First-principles data

Crystal, Symmetry, Case, Functional, "r_min(Cl–Sc), charge state q = +1 [Å]", off-center displacement of Cl (charge state +1) [Å], "r_min(Cl–Sc), charge state q = 0 [Å]", off-center displacement of Cl (charge state 0) [Å], "r_min(Cl–Sc), charge state q = -1 [Å]", off-center displacement of Cl (charge state -1) [Å]
cubic Sc2O3, "Ia-3, No. 206", chlorine dopant on an oxygen site (Cl_{O}), DFT-HSE06, 2.36, 0.28, 2.36, 0.30, 2.37, 0.28